First-principles data

When a Cd_Ga-In_Ga pair in hexagonal GaN (charge 0, spin 1/2, about Cs symmetry, nucleus: Ga with 4 N at 1.89 to 1.95 Å, 3.91 Å from the atom with the most spin, mean of 2 alike) is calculated with hybrid DFT (HSE06) (remark: the isotropic part lacks core polarization), the A_iso(⁶⁹Ga) is -25.6 MHz and the b(⁶⁹Ga) (axial hf term, A∥ = a + 2b) is -0.44 MHz.